Computed values

DFT-r2SCAN run on intermetallic Y4Ni2Ru (space group C2/m, monoclinic) finished: zz component of the Ni electric-field-gradient tensor in its principal axis system = 2.29 ×10²¹ V/m², Ni quadrupolar asymmetry parameter ηQ = 0.87, magnitude of CQ(Ni) = 8.96 MHz, highest nuclear quadrupole resonance frequency of nickel = 5.01 MHz, zz component of the Ru electric-field-gradient tensor in its principal axis system = -7.91 ×10²¹ V/m², Ru quadrupolar asymmetry parameter ηQ = 0.82